| crystal | symmetry | system | theory | remark | result | experiment |
|---|---|---|---|---|---|---|
| Pt2Ni3B2 | C2/m | - | PET-OMat-S (machine-learned potential) | - | volume 10.7 Å³ per atom | - |
| monoclinic AlTeS | P21/c | [010]–[001] shear strain: +3% | DFT (PBEsol) | doubtful | electronic DOS in a window of about ±0.4 eV centered on the Fermi energy 0.212 states/eV per atom | - |
| PdTe | Fm-3m | - | DFT (PBEsol) | - | electronic DOS in a window of about ±0.2 eV centered on the Fermi energy 0.609 states/eV per atom; ⟨v_F⟩ 9.517 10⁵ m/s; VRH shear modulus G 22.26 GPa; isotropic Young's modulus in the Voigt–Reuss–Hill (VRH) scheme 62.69 GPa; E − E(P63/mmc) 94.87 meV atom⁻¹; Hill-averaged Poisson ratio 0.408 | - |
| cubic platinum(II,IV) oxide | Pm-3n | - | WC | - | electronic DOS in a window of about ±0.4 eV centered on the Fermi energy 0.687 states/eV per atom | - |
| orthorhombic PtRu2W | Amm2 | - | PET-MAD-S 1.6 (machine-learned potential) | without LO-TO splitting | top zone-centre optical mode 206 cm^-1 | - |
| hexagonal zirconium dialuminide | P6222 | keeping the ZrSi2 lattice | HSE06 hybrid DFT | - | electronic DOS in a window of about ±0.2 eV centered on the Fermi energy 0.875 states/eV per atom; c11 -23.32 GPa; c12 338.9 GPa; c13 102.8 GPa; c33 343.4 GPa; c44 -493.3 GPa | - |
| triclinic C18H10Se4 | P-1 | - | rVV10 | - | volume 12.2 Å³ per atom | - |
| tetragonal Pd5Ti3 | P4/mmm | -1.2% [100] uniaxial strain | SOGGA | - | volume 14.9 Å³ per atom | - |
| hexagonal lithium iodide | P63/mmc | - | rev-vdW-DF2 | - | bulk modulus B 22 GPa | LiI (NaCl structure, Fm-3m): bulk modulus = 17.26 GPa (ultrasonic) |
| monoclinic CoZr2Ge2 | C2/m | under an applied pressure of 15 GPa | MACE-MPA-0 (machine-learned potential) | - | volume 15.7 Å³ per atom | - |
| CdHg3Se3Te | Amm2 | - | HSE06 hybrid DFT | - | volume 30.8 Å³ per atom | - |
| rhombohedral In4BP2As3 | R3m | - | PET-OMAD-S (machine-learned potential) | - | formation energy 0.01 eV per atom | - |
| orthorhombic ordered Ga0.25Al0.75Sb0.25P0.25As0.5 | Imm2 | ordering with Imm2 symmetry, 100% of pairs unlike | r2SCAN meta-GGA | - | volume 23.7 Å³ per atom | - |
| orthorhombic Ni5PtCo6 | Immm | - | MACE-MPA-0 (machine-learned potential) | - | formation energy -0.01 eV per atom | - |
| orthorhombic Zr4Sr4O11 | Amm2 | - | TPSS | doubtful: the gap is so narrow that the bands may be inverted | electron band mass 0.63 m₀ | - |
| triclinic C6H5BrN2 | P-1 | under an applied pressure of 4 GPa | HSE06+D3 | doubtful | electron band mass 1.68 m₀ | - |
| monoclinic Pb7S5Se2 | C2/m | biaxially strained by +1.5% in the (001) plane | r2SCAN meta-GGA | - | calculated band-gap energy 0.56 eV | - |
| CsRb3Pd2H8 | P-4 | at 1 GPa | SCAN | - | calculated band-gap energy 3.33 eV | - |
| orthorhombic Al4Pt5PdCa2 | Cmmm | - | r2SCAN meta-GGA | - | formation energy -1.09 eV per atom | - |
| monoclinic Ni4PtFe3 | C2/m | - | LDA+SOC | - | magnetization M 1.32 μB per atom | - |
| hexagonal VMoCr2N4 | P-6m2 | ordering with P-6m2 symmetry, 9% of pairs unlike | PET-OMat-S (machine-learned potential) | - | c44 215.0 GPa; frequency of the highest optical mode at Γ in the computed cell 642.1 cm^-1; ΔE relative to the P-6m2 ordered structure (18% unlike pairs) 13.06 meV atom⁻¹; Hill-averaged Poisson ratio 0.223; polycrystalline P-wave velocity 9.174 km/s; v_t (polycrystal) 5.478 km/s | - |
| monoclinic SnAsS3 | C2/m | - | r2SCAN+rVV10 | doubtful | k at 589 nm 0.569; n at 193 nm 1.514 | - |
| tetragonal ordered Ba0.5Sr0.5TiO3 | P4mm | biaxially strained by +0.8% in the (001) plane | DFT (PBEsol) | - | lattice parameter a 3.960 Å; c-axis lattice parameter 7.862 Å; density ρ 5.612 g/cm3; mean nearest-neighbor separation 2.097 Å; minimum distance from Ti to its nearest neighbors 1.858 Å; longest Ti–X distance (X = first-shell neighbor) 2.093 Å | - |
| tetragonal CuZrMg2 | P4/mmm | - | TM | doubtful: it includes the strain energy of another functional's geometry | formation energy 0.04 eV per atom | - |
| orthorhombic Sn3FeMn2 | Cmmm | - | PET-OMat-S (machine-learned potential) | - | VRH shear modulus G 59.39 GPa; isotropic Young's modulus in the Voigt–Reuss–Hill (VRH) scheme 140.9 GPa; Hill-averaged Poisson ratio 0.186; polycrystalline P-wave velocity 4.449 km/s; v_t (polycrystal) 2.763 km/s; Debye temperature Θ_D from the average sound velocity 342.4 K | - |
| trigonal Cu2Mg2Ba3As4 | P-3m1 | - | r2SCAN meta-GGA | - | density ρ 5.170 g/cm3; mean nearest-neighbor separation 2.812 Å; lattice parameter a 4.405 Å; c-axis lattice parameter 16.96 Å; first-shell ⟨d⟩ at the As site 2.621 Å | - |
| orthorhombic PtNi5Fe | Imm2 | - | MS-PBEl | - | electronic DOS in a window of about ±0.2 eV centered on the Fermi energy 0.791 states/eV per atom; spin polarization near E_F -55.73 %; max. atomic spin moment m_s 2.962 μ_B | - |
| SnGeS4 | P-42c | on the lattice of SnGeSe4 | DFT (PBEsol) | - | mean nearest-neighbor separation 2.291 Å; average of the 2 shortest interatomic distances from the S site 2.357 Å | - |
| tetragonal CaBeO2 | I-42d | - | HSE06 hybrid DFT | - | calculated band-gap energy 6.70 eV | - |
| Hf4Zr2FeAs2 | Amm2 | -2% uniaxial strain along [010] | DFT (PBEsol) | - | electronic DOS in a window of about ±0.2 eV centered on the Fermi energy 0.908 states/eV per atom; strain energy per atom 4.199 meV atom⁻¹; uniaxial stress (+ tensile, − compressive) -3.374 GPa | - |
| YHfSb | P4/nmm | - | PET-MAD-S 1.6 (machine-learned potential) | - | frequency of the lowest Γ-point optical mode (negative values denote imaginary frequencies) 80.98 cm^-1 | - |
| hexagonal ordered In0.5Ga0.5Se0.5Te0.5 | P-6m2 | - | rev-vdW-DF2 | - | calculated band-gap energy 0.00 eV | - |